When Ba2ClF3 (Pn-3m, cubic) is calculated with PET-OMAD-S (machine-learned potential) (remark: doubtful: the cell and its end members may not have kept one structure), the enthalpy of mixing ΔH_mix from the Fm-3m end members BaF2 and BaCl2 is 172.7 meV per atom.